First-principles data

With r²SCAN, we obtain for La12Fe5C15 [P-62m] a states at the Fermi level of 0.21 per eV per atom.
With r²SCAN, we obtain for Ta2RhAu [I4/mmm] a states at the Fermi level of 0.60 per eV per atom.